Calculated properties

GaPdHf<sub>4</sub> (I422) by GGA-PBEsol -> ρ<sub>0λ</sub> within the basal plane 24.84 10⁻¹⁶ Ω m², bulk resistivity × MFP, c direction 10.39 10⁻¹⁶ Ω m², isotropic Poisson ratio (VRH) 0.405, longitudinal wave velocity of the polycrystalline aggregate 3.652 km s⁻¹, polycrystalline transverse sound velocity 1.457 km s⁻¹, θ<sub>D</sub> from elastic constants 184.0 K
Ag<sub>2</sub>PdMg<sub>4</sub> (R-3m) by r²SCAN -> unit-cell edge length a 4.570 Å, unit-cell parameter c 22.19 Å, ρ 5.205 g/cm^3, average distance from each atom to its closest neighbor 2.767 Å
L12 TaCo3 (Pm-3m) by GGA-PBEsol (remark: without LO-TO splitting) -> maximum zone-center phonon frequency (no LO-TO splitting) 266 cm^-1
Cd<sub>2</sub>PbSe<sub>2</sub>S (Cm) by MS1 -> calculated band-gap energy 1.92 eV
Ta<sub>3</sub>Ti<sub>3</sub>C<sub>4</sub>Si<sub>2</sub> (P3m1) by DFT-LDA (remark: doubtful: it includes the strain energy of another functional's geometry) -> E<sub>form</sub> -0.81 eV per atom
YCu2Sn (Fm-3m) by PET-MAD-S 1.6 (machine-learned potential) -> lowest optical-branch frequency at the BZ center (negative for an imaginary mode) 121.4 cm^-1
Hf2SSeTe2 (No. 6) by BEEF-vdW -> E<sub>form</sub> -1.13 eV per atom
SnGe<sub>3</sub>Si<sub>6</sub> (I-4m2), -2% uniaxial strain along [110] by DFT-LDA -> energy relative to the unstrained structure 2.967 meV/atom, applied uniaxial stress (σ > 0 for tension) -2.188 GPa